Computed values

crystal & symmetry & theory & remark & formation energy [eV/atom] \\
\hline
Ti$_{2}$NiZn & P4/mmm & PBEsol & - & -0.27 \\
CrS$_{2}$ & I$\bar{4}$2d & LDA & doubtful: it includes the strain energy of another functional's geometry & -0.36 \\
NbMnSi & P$\bar{6}$2m & PBEsol & - & -0.62 \\
InAlSeTe & P3m1 & rev-vdW-DF2 & - & -0.43 \\